Computed values

We ran r²SCAN+rVV10 on AlN(0001) with 75% of the surface Al atoms terminated by OH and 25% by H$_2$O, after replacement of 9.0 OH/nm² with Br (in-plane supercell area: 1.00 nm2) (remark: a rebuilt layer, which a real surface needn't reach; the polar slab has an unscreened field; the starting surface has a lower form) and found that its modification-induced vacuum level shift, measured against the potential deep inside the slab is 1.90 eV. We ran rev-vdW-DF2 on the surface reaction CCCHCHCC_ads → CHCHCC_ads + C2_ads at the Si/Ti-terminated (0001) surface of Ti$_5$Si$_3$ (remark: the program warned about an electronic state) and found that its C–C distance at the transition state (breaking bond) is 1.92 Å, its ν$_{imag}$ of the transition state (magnitude, slab frozen) is 246 1/cm, its q$_{ads}$(TS), net Bader charge is -4.25 e and its ZPE correction to the forward barrier is -0.06 eV. We ran ωB97M-V/SMD//B3LYP-D4 on the reaction Si(SiH$_3$)F$_2$-SiH$_3$ + F⁻ (Si-Si cleavage, aqueous, Si cluster model) (explicit solvation by 2 further H2O, 1 mol dm⁻³ etchant, by an associative mechanism) (remark: this method missed its lab check) and found that its ΔG‡(25 °C, largest rise from reactants or any earlier minimum) is 58.0 kJ mol⁻¹, its base-10 logarithm of the per-bond Eyring rate in s⁻¹ at 25 °C and an etchant concentration of 1 mol L⁻¹ is 2.6 and its Eyring log(k$_2$/M⁻¹ s⁻¹) per bond at 25 °C and infinite dilution is 7.7. When the F-43m InSb host with arsenic incorporated at 3.12% of the antimony lattice positions (4.5×10²⁰ cm⁻³) (neutral dopants in a periodic supercell, lattice constants fixed at the undoped r2SCAN+rVV10 values, without SOC) is calculated with TASK on r²SCAN geometries (remark: not checked against measurements), the ΔE$_{VBM}$ (doped minus undoped, host cores aligned) is -0.020 eV, the spectral weight retained by the valence band edge is 99 %, the As contribution to the valence band maximum is 1.3 %, the doping-induced conduction band edge shift (aligned at the host cores) is -0.082 eV, the Bloch character retained by the conduction band edge is 97 % and the As character at the bottom of the conduction band is 2.0 %.